DFT results

r2SCAN meta-GGA gives a Ga atom (bonded to 4 O; 3.80 Å from the defect) at an O vacancy (charge +2; the missing O was bonded to 2 Ga and 1 Zn; nearest metals Ga at 1.6 Å, Ga at 2.4 Å, Zn at 2.7 Å, Ga at 3.0 Å and Ga at 3.5 Å) in amorphous In-Ga-Zn oxide (In:Ga:Zn = 1:4:1) (remark: such values missed their lab check; a learned potential made the glass; includes a lasting rearrangement of the glass; the sign means little, as η is near 1) a ⁷¹Ga C_Q of -17.4 MHz and a η_Q of 0.96.
LC-ωPBE-D3(BJ)/SMD//B3LYP-D4 gives the aqueous cleavage of the Ti-O bond of Ti(OH)3-OTi(OH)3 (a cluster model of TiO2) by F⁻ (2 further explicit waters, etchant at 1 mol/L, an alternative to the lowest path found, a path on which the metal first binds the new group) (remark: this method missed its lab check; the metal has fewer neighbors than in many solids, so may react far more easily than its film; the metal may hold too few waters; ωB97M-V's barriers on metals are below measured ones; forms with a further bridge, which can be much lower, were left out) a maximum Gibbs energy rise from the reactants or any minimum to a later transition state at 25 °C of 52.1 kJ/mol.
LAK on r2SCAN+rVV10 geometries predicts that 2H-MoSe2 (space group P63/mmc) with Fe replacing 4.17% of the Mo atoms (6.7×10²⁰ cm⁻³) (bulk layered crystal, periodic neutral dopants, undoped r2SCAN+rVV10 lattice, site symmetry mm2, no SOC) (remark: not checked against measurements; another form is close in energy, and other methods may prefer it) has a calculated Fe d in-gap level position (majority spin, mean) relative to the valence band maximum of 0.69 eV, a calculated onset of the majority-spin Fe d-derived gap states above the VBM of 0.58 eV, a calculated majority-spin Fe d gap-level top, E − E_VBM of 0.81 eV, an occupancy of the majority-spin Fe d-like gap state of 0.0 % and an iron share of the majority-spin Fe d band in the band gap of 34 %.
transition-state theory on r2SCAN+rVV10 gives the reaction InMe2* → InMe* + Me* (further dissociation; following InMe3 → InMe2* + Me*; the grafted In is bonded to one N of the surface) on unpassivated TiN(100) surface (1.16 nm² surface cell) (remark: not checked against measurements; its electronic state is in doubt; the reference surface relaxed to a lower form) a decadic logarithm of the kinetic constant for passing over the barrier, k in s⁻¹, at 100 °C of 11.0, a decadic logarithm of the kinetic constant for passing over the barrier, k in s⁻¹, at 200 °C of 11.4, a decadic logarithm of the kinetic constant for passing over the barrier, k in s⁻¹, at 300 °C of 11.6 and a decadic logarithm of the kinetic constant for passing over the barrier, k in s⁻¹, at 400 °C of 11.7.
RPBE//r2SCAN+rVV10 predicts that the removal of one surface atom as H2O(g) on rearranged form of amorphous HfO2 with F, after adsorbing 5.0 HF per nm² (1.20 nm² cell) (remark: not checked against measurements; a rebuilt layer, which a real surface needn't reach; an upper bound; one patch of a glass that a learned potential made) has a ΔE_removal at the most favorable site found, with any ligands drawn from the surface of 0.78 eV.
PBEsol ΔSCF on r2SCAN geometries predicts that an added O atom (bonded to 6 Ti at 2.19 to 2.21 Å; 4.3 Å into the electrode from the electrode's outer plane) at O on N's site (4.3 Å into the electrode from the electrode's outer plane) in a stack of amorphous ZrO2 sandwiched between TiN(001) electrodes with 5.2 additional O atoms/nm² (remark: atoms' shifts narrowly missed their lab check; one small model of the interface; the shift's zero is unsure by a few tenths of an eV; includes this model's interface dipole) has an O 1s core-level shift relative to the mean binding energy 3 to 5.5 Å from the metal in defect-free amorphous ZrO2 of 1.47 eV, an initial-state O 1s binding-energy shift with respect to the mean peak position 3–5.5 Å from the metal in amorphous ZrO2 without the defect of 2.07 eV and a final-state relaxation contribution to the O 1s BE shift relative to the average for atoms 3 to 5.5 Å from the metal in pristine amorphous ZrO2 of -0.60 eV.
r2SCAN+rVV10 gives the band of the bend of OH bonded to Si (mixed with the Si-O stretch of OH bonded to Si; motion of the slab's own bonds; the higher in wavenumber of 2 such; 4 modes per cell) at the reacting site before the step O-SiMe3* + WF6 → O-WF5* + SiMe3F (earlier: SiMe3(NMe2) binds at O-H and loses NMe2 as HNMe2) on (101)-oriented alpha-cristobalite SiO2 with 4.9 Q3 Si-OH surface sites per nm² (cell area 1.6 nm²) (remark: such values missed their lab check in r2SCAN+rVV10) a lower end of the band's harmonic frequency range of 963 cm-1 and a highest harmonic normal-mode frequency within the band of 984 cm-1.
r2SCAN meta-GGA gives Fe incorporated on the Zr sublattice (Fe_Zr) in monoclinic ZrO2 (total magnetic moment 6 μB for q = +2 and 5 μB for q = +1) (remark: the spin is unsure; one charge would lose its carrier to a band; the host itself traps this carrier about as well; this method missed its lab check) a transition level ε(2+/+) measured from the VBM of -0.16 eV and a transition level ε(2+/+) measured down from the CBM of 4.32 eV.
r2SCAN ΔSCF predicts that an O atom (neighbours Zn at 1.94 Å (which has 4 O), Zn at 1.98 Å (4 O), Zn at 2.01 Å (4 O), Zn at 2.17 Å (5 O); 2.06 Å from the defect) at an O vacancy (charge +2; the missing O was bonded to 4 Zn; nearest metals Zn at 1.9 Å, Zn at 2.0 Å, Zn at 2.2 Å, Zn at 2.5 Å and Zn at 3.4 Å) in amorphous In-Ga-Zn oxide (In:Ga:Zn = 1:1:4) (remark: not checked against measurements; a learned potential made the glass; includes a lasting rearrangement of the glass; without the cell's charged background, about 0.2 eV higher per unit of positive charge) has an O 1s core-level binding energy shift relative to the O average in the defect-free film of -0.02 eV.
RPBE//rev-vdW-DF2 predicts that the dissociation of adsorbed CHCH2NH2 into adsorbed CCH2NH2 and H on the Co/Si-terminated CoSi2(110) surface (remark: not checked against measurements) has a surface reaction energy ΔE, each adsorbate in its own cell of 0.73 eV.
PBEsol (partly with r2SCAN force constants) + T-matrix and Boltzmann transport predicts that Cl incorporated on the C sublattice (Cl_C) in 4H-SiC [#186] (4H structure, orientationally averaged, h site of the C sublattice, charge-neutral, 1 unpaired spin, 1×10²⁰ defects per cm³) (remark: the same calculation in r2SCAN missed its lab check; leaves out scattering by the defect's spin or reorientation; from a small supercell, whose images affect the defect strongly) has a suppression of the phonon thermal conductivity at 300 K of 55 % and a 1/κ_defective − 1/κ_pristine at 300 K of 2.9 m K/kW.
HISS predicts that an O vacancy near the interface of a-SiO2 on ML MoS2 (4.5 Å into the amorphous SiO2 from interface 1, total charge 0, reaction: Si-Si + H2O → Si-OH + H-Si) (remark: one path at one site in one model; may include a change elsewhere in the stack; the products have a lower arrangement; not checked against measurements) has a back-reaction barrier, E_b,rev of 3.13 eV.
r2SCAN meta-GGA predicts that an O atom (bonded to 3 In; 2.86 Å from the defect) at an O vacancy (charge +2; the missing O was bonded to 3 In and 1 Ga; nearest metals In at 2.4 Å, In at 2.5 Å, Ga at 2.6 Å, In at 2.8 Å and Zn at 3.4 Å) in amorphous In-Ga-Zn oxide (In:Ga:Zn = 5:1:6) (remark: such values missed their lab check; a learned potential made the glass) has a ¹⁷O C_Q of 5.36 MHz and a η_Q of 0.49.
r2SCAN meta-GGA predicts that Cu incorporated on the Os sublattice (Cu_Os) in OsAl [#221] (remark: not checked against measurements) has a Cu impurity formation energy, referenced to bulk Cu and bulk Os of 0.08 eV.
HSE06 on r2SCAN geometries predicts that an In atom (bonded to 6 O; 2.62 Å from the defect) at interstitial H (charge -1; as a hydroxyl; nearest metals In at 2.5 Å, In at 2.6 Å, In at 2.8 Å, In at 2.9 Å and In at 3.0 Å) in amorphous In2O3 (remark: such values missed their lab check, which had only other elements; a learned potential made the glass; it may ionize in a larger cell; metals trap two of the electrons, and in HSE06 such forms are almost never as stable as charge +1; includes a lasting rearrangement of the glass) has a ¹¹⁵In quadrupolar coupling constant C_Q of 152 MHz.
RPBE//rev-vdW-DF2 gives the reaction MoOCl4(g) + 2 Al(CH3)3(g) → Mo(s) + 2 Al(CH3)Cl2(g) + CO(g) + 3 CH4(g) (remark: this method missed its lab check, putting depositions too far uphill) a reaction energy from total electronic energies of -3.65 eV, a reaction free energy at 200 °C with each gas at 1 bar of -5.34 eV, a reaction free energy at 300 °C with each gas at 1 bar of -5.67 eV and a reaction free energy at 400 °C with each gas at 1 bar of -6.00 eV.